Relaxed structures from a DFT study of an O vacancy near the interface of Al2SiO5 on GaN(0001)

They can include metastable forms and reference structures, such as a clean host or a free molecule. Learned potentials proposed many of the starting structures, and made any amorphous part.

A periodic cell (Al30Ga75H4N75O75Si15, charge +1, net moment 1 μB), relaxed in r2SCAN:
274
Lattice="11.4785 0 0 -0.4415 11.47 0 0.5053 -0.5656 23.5528" pbc="T T T"
N 3.586 0.931 0.01
N 0.492 1.67 0.002
N 7.222 8.6 0.024
N 0.975 10.127 0.035
N 2.693 3.992 0.064
N 8.077 5.556 0.071
N 10.281 7.851 0.06
N 9.366 10.881 0.069
Ga 8.452 0.742 0.478
Ga 5.381 1.505 0.491
Ga 7.581 3.734 0.537
Ga 5.82 9.826 0.54
Ga 10.709 3.026 0.596
Ga 4.51 4.515 0.571
Ga 9.867 6.008 0.616
Ga 6.688 6.817 0.615
Ga 3.648 7.535 0.576
Ga 2.808 10.565 0.589
Ga 2.252 2.216 0.664
Ga 1.422 5.304 0.655
Ga 0.577 8.329 0.712
Ga 8.912 9.094 0.726
Ga -0.349 11.409 0.711
N 8.467 0.695 2.458
N 5.394 1.451 2.463
N 10.699 2.991 2.549
N 7.6 3.742 2.501
N 4.513 4.502 2.539
N 3.623 7.566 2.544
N 5.833 9.88 2.502
N 2.753 10.618 2.537
N 2.295 2.2 2.59
N 1.427 5.297 2.592
N 9.828 6.043 2.563
N 6.719 6.81 2.568
N 0.555 8.34 2.617
N 8.939 9.104 2.632
N -0.347 11.39 2.62
Ga 6.712 0.189 3.154
Ga 3.643 0.931 3.187
Ga 0.531 1.715 3.238
Ga 8.919 2.474 3.155
Ga 5.837 3.231 3.158
Ga 2.756 3.998 3.198
Ga 11.142 4.768 3.219
Ga 8.044 5.526 3.178
Ga 4.95 6.285 3.182
Ga 1.886 7.063 3.248
Ga 10.262 7.819 3.245
Ga 7.145 8.594 3.2
Ga 4.077 9.347 3.188
Ga 0.999 10.129 3.244
Ga 9.346 10.906 3.219
N 6.721 0.182 5.115
N 3.632 0.931 5.143
N 8.93 2.466 5.113
N 5.837 3.231 5.114
N 8.049 5.527 5.132
N 4.949 6.29 5.133
N 7.155 8.595 5.149
N 4.072 9.354 5.142
N 0.54 1.7 5.182
N 2.747 3.99 5.151
N 11.144 4.76 5.158
N 1.871 7.064 5.184
N 10.266 7.83 5.182
N 0.989 10.126 5.183
N 9.366 10.893 5.161
Ga 11.574 -0.084 5.829
Ga 8.483 0.694 5.785
Ga 5.394 1.455 5.772
Ga 2.313 2.21 5.81
Ga 10.689 2.978 5.788
Ga 7.602 3.736 5.761
Ga 4.515 4.508 5.775
Ga 1.434 5.271 5.8
Ga 9.818 6.036 5.782
Ga 6.712 6.801 5.771
Ga 3.647 7.569 5.804
Ga 0.556 8.345 5.832
Ga 8.923 9.103 5.796
Ga 5.832 9.87 5.79
Ga 2.757 10.623 5.824
N 8.498 0.688 7.734
N 5.385 1.46 7.719
N 10.699 2.975 7.736
N 7.604 3.732 7.714
N 4.506 4.51 7.725
N 1.439 5.274 7.745
N 9.834 6.037 7.722
N 6.708 6.797 7.719
N 3.648 7.562 7.746
N 8.933 9.093 7.747
N 5.829 9.868 7.741
N 11.57 -0.096 7.792
N 2.308 2.202 7.777
N 0.57 8.356 7.783
N 2.75 10.614 7.786
Ga 6.719 0.196 8.344
Ga 8.054 5.531 8.312
Ga 3.644 0.921 8.41
Ga 0.526 1.695 8.396
Ga 8.938 2.472 8.373
Ga 5.826 3.245 8.361
Ga 2.756 4.003 8.394
Ga 11.155 4.758 8.362
Ga 4.948 6.279 8.404
Ga 1.892 7.057 8.398
Ga 10.276 7.823 8.369
Ga 7.158 8.579 8.365
Ga 4.074 9.327 8.431
Ga 9.35 10.868 8.423
Ga 0.992 10.135 8.476
N 8.077 5.543 10.239
N 6.715 0.222 10.269
N 8.95 2.487 10.336
N 5.817 3.261 10.309
N 11.171 4.751 10.315
N 1.901 7.052 10.334
N 10.311 7.809 10.308
N 7.151 8.565 10.306
N 3.643 0.912 10.381
N 0.507 1.688 10.361
N 2.745 4 10.364
N 4.942 6.256 10.364
N 4.075 9.296 10.384
N 9.313 10.856 10.401
N 0.983 10.163 10.496
Ga 5.408 1.462 10.939
Ga 2.292 2.2 10.889
Ga 7.6 3.79 10.855
Ga 9.834 6.035 10.859
Ga 6.722 6.775 10.892
Ga 5.85 9.88 10.901
Ga 11.489 -0.07 11.049
Ga 8.443 0.709 10.963
Ga 10.701 3 10.978
Ga 4.504 4.503 11.046
Ga 1.438 5.295 10.964
Ga 0.585 8.316 10.96
Ga 8.916 9.018 11.01
Ga 3.646 7.52 11.121
Ga 2.821 10.589 11.115
H 9.047 8.685 12.496
O 6.025 10.333 12.614
O 7.573 3.825 12.707
O 9.799 5.671 12.71
O 6.847 6.407 12.681
O 8.354 1.073 12.837
O 5.461 1.809 12.804
O 2.241 2.075 12.754
O 0.957 8.165 12.782
O 11.091 0.359 12.907
O 11.106 3.149 12.889
O 4.162 4.158 12.919
O 1.196 5.448 12.871
O 3.576 7.078 12.904
O 3.311 10.445 12.885
Al 7.119 2.253 13.414
Al 0.619 1.767 13.512
Al 11.149 4.825 13.489
Al 8.193 5.426 13.506
Al 3.873 2.234 13.604
Al 2.154 6.661 13.796
Al 9.51 0.168 13.885
O 8.144 10.079 14.042
Si 6.456 10.067 14.105
Si 0.555 8.817 14.209
Al 6.353 7.041 14.284
Si 4.283 4.761 14.449
O 1.334 10.211 14.444
Si 2.876 10.795 14.379
O 10.501 8.874 14.528
O 8.127 7.03 14.633
O 5.939 8.644 14.643
O 3.471 0.893 14.667
O 8.756 4.47 14.88
O 5.566 5.594 14.853
Al 8.836 8.624 14.881
O 7.138 2.376 15.091
O 4.101 3.246 15.14
O 2.955 5.509 15.113
O 1.168 7.541 15.117
O 6.479 -0.289 15.167
O 0.785 1.707 15.19
O 11.209 5.231 15.276
O 9.742 0.724 15.474
O 3.551 10.261 15.843
Si 9.769 4.753 16.024
Al 0.105 6.745 16.454
O 8.638 9.208 16.467
Al 5.603 -0.387 16.642
Al 1.059 0.779 16.554
Si 6.678 2.425 16.578
Al 3.621 2.377 16.733
O 5.312 1.504 16.85
O 10.104 3.358 16.856
O 1.785 3.497 16.94
O 9.706 6.113 16.948
O 0.783 10.526 16.88
Al 9.501 1.409 16.984
Al 2.789 5.023 16.958
O 6.602 3.883 17.213
O 2.678 0.955 17.3
Al 2.651 10.616 17.387
O 7.793 1.608 17.54
O 1.466 6.152 17.471
O 11.167 8.114 17.474
Al 0.255 3.228 17.675
O 3.9 6.599 17.706
O 6.709 6.81 17.742
O 4.003 3.861 17.759
O 6.53 10.105 17.787
O 11.311 1.379 17.863
Si 8.149 9.689 17.874
Si 0.401 9.403 18.004
Al 8.439 6.738 18.212
O 4.197 10.785 18.212
O 9.347 -0.292 18.294
O 2.031 9.022 18.268
Si 5.325 6.88 18.536
Al 2.426 7.276 18.505
Al 5.561 4.047 18.591
O 8.452 8.426 18.866
O 11.344 4.124 19.126
Al 10.761 0.167 19.241
O 8.831 5.297 19.235
Al 5.424 10.064 19.217
O 11.281 10.228 19.22
O 4.931 8.279 19.332
Al 7.568 1.694 19.396
O 9.211 2.529 19.464
O 5.404 5.555 19.545
O 6.246 2.807 19.638
Si 9.782 4.095 19.627
O 7.001 0.068 19.991
O 10.781 0.918 20.892
O 5.217 10.01 21.088
O 1.922 -0.43 21.296
O 7.712 1.969 21.328
O 1.492 2.611 21.263
O 10.179 3.877 21.259
O 2.285 4.876 21.279
O 9.358 7.19 21.312
O 6.336 7.445 21.334
O 7.935 9.802 21.309
O 4.637 2.811 21.378
O 0.492 6.313 21.373
O 4.016 6.629 21.41
O 2.496 8.409 21.366
Al 9.494 2.163 21.512
Si 6.296 2.964 21.491
Al 0.509 4.303 21.517
O 6.798 4.496 21.489
Al 5.662 5.808 21.487
Al 4.668 8.331 21.468
O 11.413 8.86 21.497
Si 6.672 10.772 21.488
Si 2.357 6.549 21.629
Al 0.96 0.989 21.694
Al 7.913 8.091 21.677
Al 3.067 3.345 21.762
Si 1.376 9.531 21.845
Si 10.822 7.396 21.877
H 4.037 0.363 22.543
H 8.539 5.006 22.603
H 9.9 10.233 22.605
N 7.151 -0.349 23.241
N 9.485 1.948 23.405
N 6.325 2.693 23.392
N 4.585 8.726 23.422
N 11.708 4.224 23.455
N 5.461 5.716 23.496
N 2.332 6.53 23.458

A periodic cell (Al30Ga75H4N75O75Si15, charge +2), relaxed in r2SCAN:
274
Lattice="11.4785 0 0 -0.4415 11.47 0 0.5053 -0.5656 23.5528" pbc="T T T"
N 2.655 3.935 0.037
N 7.14 8.538 -0.001
N 0.912 10.073 0.027
N 8.025 5.511 0.092
N 10.218 7.818 0.071
N 9.299 10.835 0.072
Ga 5.333 1.462 0.449
Ga 8.398 0.689 0.49
Ga 7.538 3.693 0.542
Ga 10.67 2.992 0.599
Ga 4.457 4.482 0.554
Ga 9.821 5.962 0.61
Ga 6.627 6.761 0.613
Ga 3.607 7.461 0.634
Ga 5.779 9.782 0.563
Ga 2.735 10.526 0.6
Ga 2.201 2.174 0.656
Ga 1.361 5.235 0.666
Ga 0.503 8.296 0.743
Ga 8.833 9.046 0.721
Ga -0.411 11.374 0.706
N 5.359 1.424 2.426
N 8.425 0.659 2.462
N 10.666 2.962 2.548
N 7.557 3.706 2.495
N 4.48 4.468 2.522
N 5.794 9.85 2.507
N 2.713 10.586 2.537
N 2.262 2.169 2.579
N 1.394 5.258 2.593
N 9.797 6.01 2.56
N 6.677 6.778 2.567
N 3.591 7.529 2.57
N 0.514 8.311 2.637
N 8.892 9.07 2.627
N 11.092 11.361 2.614
Ga 6.674 0.164 3.156
Ga 3.612 0.905 3.18
Ga 0.498 1.685 3.24
Ga 8.885 2.442 3.154
Ga 5.8 3.198 3.157
Ga 2.727 3.964 3.201
Ga 11.106 4.737 3.228
Ga 8.01 5.497 3.174
Ga 4.922 6.245 3.2
Ga 7.106 8.56 3.212
Ga 4.04 9.319 3.201
Ga 9.308 10.871 3.221
Ga 1.845 7.029 3.26
Ga 10.217 7.788 3.252
Ga 0.958 10.104 3.255
N 6.699 0.165 5.113
N 3.616 0.915 5.136
N 8.911 2.448 5.11
N 5.817 3.212 5.11
N 8.031 5.509 5.128
N 4.93 6.27 5.143
N 4.051 9.338 5.148
N 0.521 1.682 5.18
N 2.731 3.972 5.15
N 11.125 4.743 5.163
N 1.851 7.047 5.191
N 10.243 7.815 5.186
N 7.133 8.579 5.156
N 0.969 10.113 5.189
N 9.345 10.876 5.162
Ga 11.553 -0.098 5.837
Ga 8.464 0.679 5.79
Ga 5.378 1.439 5.776
Ga 2.296 2.192 5.808
Ga 10.67 2.96 5.792
Ga 7.586 3.72 5.761
Ga 4.499 4.489 5.783
Ga 1.417 5.254 5.803
Ga 9.798 6.021 5.788
Ga 6.697 6.783 5.777
Ga 3.629 7.553 5.811
Ga 0.535 8.331 5.837
Ga 8.904 9.089 5.804
Ga 5.813 9.856 5.799
Ga 2.738 10.61 5.829
N 8.494 0.685 7.741
N 5.388 1.457 7.722
N 10.695 2.97 7.741
N 7.605 3.729 7.715
N 4.507 4.505 7.731
N 1.436 5.273 7.746
N 9.83 6.037 7.727
N 6.71 6.793 7.721
N 11.567 -0.097 7.799
N 2.304 2.198 7.773
N 3.648 7.563 7.753
N 0.567 8.357 7.787
N 8.932 9.094 7.753
N 5.827 9.866 7.75
N 2.748 10.614 7.791
Ga 8.054 5.528 8.319
Ga 6.72 0.193 8.357
Ga 3.647 0.925 8.407
Ga 0.525 1.695 8.401
Ga 8.935 2.47 8.384
Ga 5.832 3.243 8.364
Ga 2.753 4 8.387
Ga 11.151 4.756 8.36
Ga 4.953 6.281 8.403
Ga 1.89 7.059 8.397
Ga 10.274 7.825 8.377
Ga 7.16 8.576 8.369
Ga 4.073 9.33 8.44
Ga 9.349 10.869 8.433
Ga 0.991 10.137 8.482
N 8.091 5.551 10.247
N 6.73 0.227 10.29
N 5.84 3.271 10.315
N 11.182 4.762 10.31
N 1.915 7.068 10.333
N 10.325 7.825 10.318
N 7.17 8.573 10.305
N 3.666 0.935 10.373
N 0.522 1.702 10.371
N 8.961 2.495 10.353
N 2.755 4.011 10.356
N 4.966 6.271 10.364
N 4.087 9.316 10.402
N 9.33 10.871 10.413
N 1.001 10.18 10.509
Ga 5.432 1.476 10.944
Ga 2.311 2.212 10.881
Ga 7.618 3.804 10.876
Ga 1.45 5.309 10.948
Ga 9.851 6.05 10.857
Ga 6.745 6.789 10.904
Ga 5.871 9.882 10.908
Ga 8.461 0.717 10.984
Ga 10.716 3.018 10.984
Ga 4.518 4.517 11.013
Ga 0.601 8.331 10.966
Ga 8.929 9.033 11.026
Ga 11.505 -0.054 11.061
Ga 3.665 7.532 11.111
Ga 2.839 10.624 11.113
H 9.071 8.745 12.519
O 6.129 10.257 12.63
O 7.619 3.861 12.737
O 9.845 5.709 12.711
O 6.934 6.477 12.702
O 5.521 1.837 12.819
O 2.299 2.077 12.755
O 1.228 5.494 12.849
O 1.007 8.211 12.793
O 11.134 0.397 12.93
O 8.391 1.087 12.868
O 11.152 3.193 12.894
O 4.197 4.193 12.885
O 3.623 7.123 12.902
O 3.399 10.676 12.883
Al 7.174 2.285 13.441
Al 0.663 1.813 13.51
Al 11.197 4.873 13.493
Al 8.257 5.467 13.52
Al 3.93 2.305 13.563
Al 2.191 6.702 13.769
Al 9.568 0.209 13.919
Si 6.542 10.072 14.133
O 8.228 10.112 14.119
Si 0.635 8.889 14.216
Al 6.436 7.092 14.309
Si 4.326 4.828 14.406
O 1.413 10.295 14.41
Si 2.938 10.912 14.385
O 10.589 8.932 14.577
O 8.206 7.082 14.679
O 6.004 8.679 14.738
O 3.557 1.02 14.77
O 5.612 5.647 14.823
O 8.859 4.535 14.906
Al 8.931 8.669 14.976
O 7.257 2.432 15.13
O 4.214 3.306 15.095
O 2.958 5.502 15.052
O 1.3 7.637 15.13
O 6.546 -0.257 15.163
O 0.879 1.808 15.184
O 11.291 5.353 15.276
O 9.835 0.82 15.497
O 3.6 10.324 15.834
Si 9.873 4.871 16.038
Al 3.793 2.23 16.518
Al 0.282 6.828 16.492
Al 1.032 0.898 16.576
Si 6.746 2.404 16.603
O 8.729 9.271 16.563
Al 5.255 11.029 16.643
O 5.413 1.438 16.824
O 0.802 10.634 16.844
Al 9.547 1.681 16.908
O 10.119 3.48 16.933
Al 2.808 5 16.934
O 1.536 3.792 17.01
O 9.837 6.177 17.016
O 2.679 1.065 17.291
O 6.563 3.808 17.323
O 4.15 6.383 17.326
Al 2.669 10.767 17.349
O 11.241 8.194 17.45
O 1.744 6.42 17.51
O 7.858 1.582 17.553
O 3.922 3.677 17.685
O 6.867 6.775 17.667
O 6.531 10.019 17.818
O 11.267 1.447 17.896
Al 11.68 3.316 17.881
Al 3.009 7.618 17.964
Si 0.472 9.483 17.961
Si 8.182 9.665 17.982
Al 8.547 6.737 18.238
O 2.135 9.142 18.163
O 4.217 10.827 18.191
Si 5.44 6.706 18.32
O 9.269 -0.375 18.563
Al 5.413 3.866 18.624
O 4.66 8.132 18.864
O 8.474 8.375 18.938
O 8.833 5.303 19.247
Al 5.35 9.964 19.17
O 11.387 10.306 19.195
Al 10.75 0.169 19.266
Al 7.571 1.603 19.434
O 9.181 2.542 19.442
O 11.32 4.14 19.391
O 5.368 5.477 19.416
O 6.126 2.637 19.727
Si 9.682 4.086 19.747
O 6.88 0.011 20.041
O 10.793 0.934 20.91
O 5.169 9.777 20.988
O 1.566 2.571 21.218
O 2.161 4.918 21.249
O 6.227 7.307 21.242
O 1.907 -0.487 21.313
O 7.736 1.956 21.313
O 4.71 3.69 21.334
O 3.889 6.6 21.339
O 9.286 7.094 21.332
O 2.274 8.271 21.325
O 7.845 9.675 21.297
O 10.048 3.845 21.366
Al 0.418 4.289 21.422
O 7 4.55 21.408
Al 5.524 5.589 21.401
O 0.432 6.35 21.384
Si 6.379 3.062 21.465
O 11.247 8.892 21.518
Si 6.596 10.647 21.468
Al 9.487 2.11 21.579
Al 7.812 7.959 21.645
Al 4.68 8.185 21.644
Al 0.985 0.973 21.686
Al 3.037 3.466 21.744
Si 2.245 6.541 21.75
Si 1.256 9.476 21.839
Si 10.733 7.39 21.891
H 3.94 0.27 22.522
H 8.464 4.959 22.623
H 9.839 10.182 22.608
N 7.072 -0.421 23.207
N 6.259 2.663 23.304
N 9.435 1.89 23.445
N 11.667 4.183 23.42
N 4.037 0.318 23.538
N 0.954 1.069 23.544
N 5.405 5.671 23.463
N 2.281 6.485 23.522
N 4.523 8.667 23.467

A periodic cell (Al30Ga75H4N75O75Si15), relaxed in r2SCAN:
274
Lattice="11.4785 0 0 -0.4415 11.47 0 0.5053 -0.5656 23.5528" pbc="T T T"
N 3.607 0.945 0.022
N 0.489 1.674 0.023
N 2.703 3.994 0.038
N 10.314 7.855 0.016
N 9.405 10.88 0.049
N 8.084 5.569 0.06
Ga 8.48 0.739 0.492
Ga 5.401 1.516 0.504
Ga 7.582 3.751 0.542
Ga 3.629 7.527 0.535
Ga 10.702 3.03 0.597
Ga 4.511 4.535 0.565
Ga 1.408 5.308 0.578
Ga 9.897 6.003 0.566
Ga 6.714 6.848 0.601
Ga 0.615 8.329 0.625
Ga 5.869 9.844 0.55
Ga 2.841 10.59 0.609
Ga 2.256 2.225 0.657
Ga 8.951 9.085 0.679
Ga -0.302 11.391 0.679
N 8.483 0.695 2.469
N 5.408 1.458 2.477
N 7.606 3.754 2.507
N 4.517 4.514 2.536
N 1.432 5.306 2.545
N 9.839 6.049 2.533
N 3.625 7.573 2.522
N 5.856 9.889 2.51
N 2.305 2.21 2.586
N 10.703 2.993 2.554
N 6.733 6.826 2.559
N 0.575 8.349 2.559
N 8.959 9.107 2.6
N 2.771 10.633 2.55
N -0.326 11.385 2.597
Ga 6.726 0.197 3.162
Ga 3.652 0.946 3.192
Ga 0.539 1.715 3.221
Ga 8.926 2.481 3.153
Ga 5.841 3.245 3.155
Ga 2.754 4.015 3.178
Ga 11.153 4.777 3.191
Ga 8.059 5.541 3.161
Ga 4.958 6.301 3.161
Ga 1.889 7.067 3.214
Ga 10.285 7.824 3.203
Ga 7.17 8.605 3.19
Ga 4.092 9.348 3.173
Ga 1.014 10.124 3.226
Ga 9.367 10.904 3.2
N 6.726 0.192 5.123
N 3.636 0.943 5.148
N 8.933 2.474 5.112
N 5.837 3.241 5.114
N 2.748 4.001 5.138
N 11.152 4.769 5.139
N 8.054 5.538 5.122
N 4.954 6.303 5.121
N 7.165 8.607 5.141
N 4.08 9.362 5.135
N 9.375 10.9 5.148
N 0.546 1.706 5.171
N 1.875 7.072 5.161
N 10.276 7.839 5.154
N 0.998 10.131 5.17
Ga 11.583 -0.077 5.816
Ga 8.491 0.701 5.779
Ga 5.397 1.466 5.776
Ga 2.316 2.222 5.806
Ga 10.695 2.988 5.773
Ga 7.605 3.747 5.751
Ga 4.514 4.521 5.764
Ga 1.437 5.282 5.787
Ga 9.825 6.046 5.761
Ga 6.716 6.813 5.759
Ga 3.647 7.579 5.791
Ga 0.562 8.351 5.815
Ga 8.933 9.11 5.781
Ga 5.838 9.876 5.787
Ga 2.763 10.63 5.816
N 8.497 0.698 7.73
N 5.38 1.468 7.726
N 10.7 2.986 7.725
N 7.6 3.738 7.705
N 4.502 4.521 7.717
N 1.44 5.286 7.737
N 9.833 6.043 7.704
N 6.705 6.812 7.711
N 3.643 7.577 7.738
N 8.932 9.105 7.734
N 5.83 9.875 7.742
N 11.574 -0.083 7.78
N 2.307 2.214 7.777
N 0.569 8.368 7.768
N 2.751 10.624 7.782
Ga 6.717 0.203 8.345
Ga 8.049 5.539 8.291
Ga 10.274 7.831 8.348
Ga 3.637 0.929 8.42
Ga 0.525 1.708 8.395
Ga 8.94 2.485 8.367
Ga 5.82 3.258 8.359
Ga 2.754 4.014 8.399
Ga 11.156 4.767 8.355
Ga 4.942 6.29 8.394
Ga 1.888 7.07 8.393
Ga 7.161 8.591 8.37
Ga 4.074 9.34 8.435
Ga 9.355 10.881 8.409
Ga 0.991 10.147 8.471
N 8.06 5.545 10.214
N 6.707 0.23 10.272
N 8.95 2.501 10.331
N 5.805 3.273 10.309
N 11.169 4.763 10.308
N 4.928 6.269 10.35
N 1.887 7.072 10.33
N 10.296 7.814 10.281
N 7.155 8.579 10.323
N 3.627 0.916 10.397
N 0.5 1.704 10.36
N 2.738 4.014 10.372
N 4.075 9.313 10.391
N 9.314 10.876 10.379
N 0.974 10.178 10.484
Ga 9.814 6.042 10.829
Ga 8.442 0.722 10.945
Ga 5.395 1.474 10.938
Ga 2.278 2.214 10.912
Ga 7.591 3.795 10.851
Ga 6.712 6.777 10.878
Ga 5.848 9.894 10.928
Ga 10.7 3.016 10.995
Ga 1.433 5.316 10.972
Ga 0.56 8.334 10.951
Ga 8.931 9.039 11
Ga 11.485 -0.052 11.052
Ga 4.497 4.519 11.064
Ga 3.635 7.535 11.112
Ga 2.807 10.588 11.146
H 9.173 8.802 12.491
O 6.79 6.344 12.65
O 6.003 10.356 12.647
O 7.566 3.792 12.7
O 9.74 5.659 12.659
O 8.332 1.041 12.823
O 5.438 1.81 12.797
O 2.209 2.089 12.772
O 0.852 8.217 12.767
O 11.069 0.366 12.91
O 11.103 3.176 12.904
O 4.142 4.172 12.936
O 1.189 5.478 12.877
O 3.569 7.09 12.889
O 3.23 10.354 12.928
Al 7.102 2.226 13.408
Al 11.108 4.879 13.467
Al 8.162 5.385 13.51
Al 0.592 1.777 13.574
Al 3.849 2.221 13.622
Al 2.203 6.631 13.834
Al 9.477 0.118 13.859
Si 6.43 10.029 14.134
O 8.128 10.005 14.065
Al 6.306 7.008 14.24
Si 0.543 8.808 14.23
Si 2.802 10.779 14.417
Si 4.285 4.73 14.487
O 1.248 10.228 14.5
O 3.464 0.865 14.634
O 8.073 7.001 14.572
O 5.871 8.602 14.61
O 10.515 8.682 14.693
O 8.768 4.444 14.887
O 5.585 5.551 14.864
Al 8.812 8.548 14.939
O 7.101 2.347 15.079
O 4.075 3.226 15.147
O 1.302 7.591 15.109
O 6.473 -0.349 15.231
O 0.766 1.694 15.243
O 2.996 5.544 15.159
O 11.082 5.502 15.156
O 9.665 0.642 15.453
O 3.479 10.297 15.912
Si 9.731 4.929 16.025
Al 0.123 6.871 16.36
O 8.507 9.104 16.518
Si 6.712 2.397 16.585
Al 5.503 -0.343 16.652
Al 0.97 0.956 16.749
Al 3.568 2.512 16.823
O 5.298 1.552 16.87
O 9.49 6.302 16.879
O 1.938 3.498 17.038
O 10.341 3.801 17.007
O 0.774 10.63 17.019
Al 9.425 0.895 17.081
Al 2.826 5.204 17.067
O 6.75 3.849 17.251
O 2.665 1.054 17.373
O 1.113 5.792 17.366
O 7.787 1.505 17.536
O 11.25 8.159 17.452
Al 2.587 10.731 17.469
O 4.134 4.026 17.713
Al 0.459 4.138 17.682
O 6.539 6.799 17.711
O 6.416 9.986 17.84
O 11.057 1.148 17.901
O 3.643 6.665 17.919
Si 8.006 9.536 17.935
Si 0.406 9.437 18.087
Al 8.303 6.665 18.201
O 4.161 10.876 18.267
O 8.78 10.988 18.355
Si 5.175 6.868 18.539
O 2.025 9.178 18.465
Al 5.662 4.112 18.581
O 8.286 8.302 18.951
O 8.801 5.258 19.219
Al 10.659 0.068 19.308
O 4.706 8.293 19.34
Al 5.372 10.15 19.273
O 11.129 10.104 19.312
Al 7.53 1.721 19.378
O 11.397 4.132 19.383
Al 2.815 7.887 19.427
O 9.15 2.513 19.484
O 6.218 2.832 19.646
Si 9.749 4.051 19.64
O 5.392 5.589 19.58
O 6.999 0.094 19.96
O 10.667 0.876 20.941
O 2.936 9.035 21.12
O 5.356 10.014 21.114
O 2.356 4.75 21.161
O 1.796 -0.35 21.261
O 1.44 2.57 21.262
O 10.045 3.834 21.302
O 9.426 7.324 21.267
O 6.362 7.514 21.306
O 8.045 9.908 21.304
O 7.643 1.917 21.359
O 4.615 2.599 21.408
Al 0.445 4.229 21.364
O 0.345 6.068 21.357
Si 2.382 6.387 21.393
O 0.3 8.641 21.403
Al 9.421 2.146 21.531
Si 6.243 2.926 21.513
O 6.715 4.47 21.501
Al 5.689 5.87 21.503
O 4.07 6.699 21.486
Si 6.755 10.846 21.485
Al 7.957 8.17 21.604
Al 4.682 8.427 21.605
Al 0.845 1.004 21.718
Al 3.055 3.236 21.739
Si 10.909 7.326 21.818
Si 1.551 9.616 21.769
H 4.071 0.392 22.555
H 8.553 4.996 22.593
H 9.901 10.26 22.581
N 7.186 -0.333 23.258
N 2.33 6.52 23.337
N 9.467 1.944 23.428
N 6.321 2.707 23.417
N 11.702 4.185 23.418
N 5.488 5.738 23.511
N 7.756 8.06 23.535
N 4.623 8.749 23.493
N 1.56 9.573 23.528
